compound, symmetry, theory, V/N [Å³ per atom]
Co1 Mo1 Ru2, P4/mmm, MACE-MPA-0 (machine-learned potential), 13.5
Co1 Pt1 Ti2, P4/mmm, DFT-PBEsol, 14.0